Simulation summary

wurtzite AlN with La on 8.33% of the cation sites, (0001) film at -3% biaxial strain, one quasi-random Al44La4N48 cell
functional: DFT (PBEsol)
remark: not checked against measurements
longitudinal sound speed along c at open circuit: 9.91 km/s

wurtzite AlN co-doped with Ga (8.33% of cation sites) and Lu (8.33% of cation sites), stress-free, one quasi-random Al40Ga4Lu4N48 cell
functional: DFT-LDA
longitudinal sound speed along c at open circuit: 9.01 km/s

wurtzite AlN co-doped with Ca (12.5% of cation sites) and Ge (12.5% of cation sites), stress-free, one quasi-random Al36Ca6Ge6N48 cell
functional: r2SCAN+rVV10
longitudinal sound speed along c at open circuit: 9.65 km/s

w-Al0.75Sc0.25N:In with In at 2.08% of cation sites, stress-free, one quasi-random Al35Sc12InN48 cell
functional: r2SCAN meta-GGA
longitudinal sound speed along c at open circuit: 9.25 km/s

wurtzite Zn0.67Mg0.33O doped with Y (12.5% of cation sites), charge-compensated by cation vacancies (6.25% of cation sites), stress-free, one quasi-random Zn23Mg16Y6O48 cell
functional: HSE06 hybrid DFT
remark: not checked against measurements
longitudinal sound speed along c at open circuit: 6.04 km/s

wurtzite GaN co-doped with Li (2.08% of cation sites) and Ti (4.17% of cation sites), stress-free, one quasi-random Ga45Ti2LiN48 cell
functional: r2SCAN+rVV10
remark: not checked against measurements
longitudinal sound speed along c at open circuit: 8.01 km/s

wurtzite AlN with Mg on 12.5% of the cation sites and Sn on 12.5% of the cation sites, stress-free, one quasi-random Al36Mg6Sn6N48 cell
functional: DFT-LDA
longitudinal sound speed along c at open circuit: 9.30 km/s

w-Al0.83Sc0.17N:In with In at 16.7% of cation sites, stress-free, one quasi-random Al32Sc8In8N48 cell
functional: r2SCAN+rVV10
longitudinal sound speed along c at open circuit: 8.66 km/s